With r2SCAN, we obtain for Si-site K in 4H-SiC (4H polytype, quasi-cubic Si site, q = +1, spin moment 2 μB) a nearest-neighbor K–C distance (4 C atoms) of 2.34 Å and a K–C stretching force constant for the 4 nearest C neighbors of 6.1 eV/Å².